Q: What does r²SCAN+rVV10 give for a surface O atom (bonded to 3 Ir, and to Ge of the adsorbate; 0.1 Å above the adsorbate-free surface's top heavy atom) beside intact adsorbed GeCl4 on Ir(111)-(2×2) with 0.25 ML of O in fcc sites (coverage 0.98 per nm²) (remark: at best metastable, as a reacted form is lower)?
A: The shortest bond length O-Ir is 2.09 Å, the longest bond length O-Ir is 2.18 Å and the bond length O-Ge (to the adsorbate) is 1.93 Å.